Computed values

* B$_{2}$Ir$_{3}$Lu [P6/mmm]: DFT-PBE computed band gap 0.00 eV
* arsenic [P-3m1]: r2SCAN+rVV10 heat of formation 0.10 eV atom⁻¹; vs experiment: As (yellow): formation enthalpy 14.6 kJ/mol (relative to gray arsenic)
* Cu$_{3}$Mg$_{2}$Zn [R-3m]: DFT-PBE magnetic moment 0.00 Bohr magnetons per atom
* B$_{2}$F$_{2}$O$_{3}$Pb [P31m]: DFT (r2SCAN) volume per atom 10.5 A^3/atom
* CuTe$_{4}$TlZn$_{2}$ [I-42m]: hybrid DFT (HSE06) computed band gap 0.79 eV
* RbRuBrF5 [P21/m]: r2SCAN+rVV10 computed minimum direct band gap 0.86 eV
* AsCuOTh [P4/nmm]: DFT (r2SCAN) K$_{0}$ 134 GPa
* Mn2TlAsTe [I4mm]: r2SCANh computed minimum direct band gap 1.69 eV, crystal density 6.35 g cm⁻³
* potassium perchlorate [I4$_{1}$/a]: DFT (r2SCAN) crystal density 2.57 g cm⁻³, energy above the lowest-energy combination of other phases 45 meV per atom, atomisation energy per atom 2.97 eV atom⁻¹; vs experiment: KClO4 (orthorhombic, Pnma): density 2.524 g/cm³ (284 K, listed as specific gravity)
* GaRb$_{2}$Te$_{4}$Tl [I-42m]: DFT (r2SCAN) volume per atom 36.6 A^3/atom
* BNiV [P-62m]: DFT (r2SCAN) K$_{0}$ 278 GPa
* cobalt oxyhydroxide [Pnnm], nonmagnetic calculation: r2SCAN+U K$_{0}$ 260 GPa